Calculated properties

orthorhombic GaIn2P3 in Pmm2, Ge dopant on a P site (GeP) (site 4 of 4), 1 out of 12 / vdW-DF-C09 (remark: doubtful: it includes the strain energy of another functional's geometry) / ΔE_sub 1.31 eV
orthorhombic Hf3Ni4Si4 in Immm, Zr dopant on a Hf site (ZrHf) (6-fold site), 1 out of 9 / GGA-PBEsol / ΔE_sub -0.32 eV
α-SnO in P4/nmm, Fe substituting for Sn, 1 in 16 / rVV10 / ΔE_sub 1.38 eV
Zr2Pt2AlBi in Fdd2, Co substituting for Pt, 1 in 8 / HSE06 hybrid DFT (remark: doubtful: it includes the strain energy of another functional's geometry) / ΔE_sub 2.94 eV
monoclinic C3N2Ti8 in C2/m, Nb dopant on a Ti site (NbTi) (next to 3 C and 1 N), 1 out of 16 / HSE06 hybrid DFT (remark: doubtful: it includes the strain energy of another functional's geometry) / ΔE_sub 0.44 eV
3R-CuInO2, Ca dopant on an In site (CaIn), 1 out of 7 / optB86b-vdW (remark: doubtful: it includes the strain energy of another functional's geometry) / ΔE_sub -2.61 eV
rhombohedral Ba2LaO6Ru in R-3, Ti dopant on a La site (TiLa), 1 out of 4 / GGA-PBEsol (remark: not the ground state) / ΔE_sub 0.43 eV
orthorhombic Au5MgPd2 in Pbam, Ni dopant on a Pd site (NiPd), 1 out of 8 / GGA-PBEsol / ΔE_sub 0.78 eV
β1-AlCu3 in Fm-3m, Rh dopant on a Cu site (RhCu) (next to 8 Cu), 1 out of 24 / DFT-LDA (remark: doubtful: it includes the strain energy of another functional's geometry) / ΔE_sub -0.54 eV
Ga8PAs7 in P2, In substituting for Ga (site 3 of 4), 1 in 16 / GGA-PBEsol / ΔE_sub 0.38 eV
hexagonal Ca5Sb3 in P63/mcm, Pb dopant on a Sb site (PbSb), 1 out of 12 / r2SCAN+SOC (remark: doubtful: it includes the strain energy of another functional's geometry) / ΔE_sub 1.07 eV
orthorhombic Cu2LaO4Sb2Se2 in Fmmm, Cd dopant on a Cu site (CdCu), 1 out of 6 / r2SCAN+rVV10 / ΔE_sub -0.33 eV
trigonal BiGe2ScSe5 in P3m1, Ag dopant on a Ge site (AgGe) (site 2 of 2), 1 out of 8 / vdW-DF3-opt2 (remark: doubtful: it includes the strain energy of another functional's geometry) / ΔE_sub 0.19 eV
TiW2AlC2 in P63/mmc, Si substituting for Al, 1 in 8 / r2SCAN meta-GGA / ΔE_sub 0.90 eV
monoclinic AsS2Sb2 in C2/m, Si dopant on an As site (SiAs), 1 out of 6 / r2SCAN+D3(BJ) / ΔE_sub 1.03 eV
alpha-quartz SiO2 in P3221, Er substituting for Si, 1 in 9 / GGA-PBEsol / ΔE_sub 1.98 eV
cubic NNi2W3 in P4132, O dopant on a N site (ON), 1 out of 4 / r2SCAN+rVV10 / ΔE_sub -0.34 eV
monoclinic Ge3Si2Sn3 in Pm, In dopant on a Sn site (InSn) (next to 1 Ge, 1 Si and 2 Sn), 1 out of 12 / GGA-PBEsol / ΔE_sub 0.17 eV
Mg2Mo3O8 in P63mc, Cu substituting for Mg (6-fold site), 1 in 4 / HSE06 hybrid DFT (remark: doubtful: it includes the strain energy of another functional's geometry) / ΔE_sub 5.65 eV
Al6C3N2 in R-3m, Nb substituting for Al (next to 1 N), 1 in 24 / GGA-PBEsol (remark: doubtful) / ΔE_sub 1.77 eV
monoclinic InNa2S4Tl in P2/m, Se dopant on a S site (SeS) (next to 2 In, 3 Na and 1 Tl), 1 out of 16 / r2SCAN meta-GGA / ΔE_sub 0.22 eV
CaLaPt4Sn2 in P-6m2, Pb substituting for Sn, 1 in 8 / HSE06 hybrid DFT (remark: doubtful: it includes the strain energy of another functional's geometry) / ΔE_sub 0.86 eV
BrHHfS, In dopant on a Hf site (InHf) in a sheet, 1 out of 9 / GGA-PBEsol / ΔE_sub 4.88 eV
tetragonal AgBaIn6 in P4/mmm, Pd dopant on an Ag site (PdAg), 1 out of 4 / GGA-PBEsol (remark: doubtful) / ΔE_sub -0.97 eV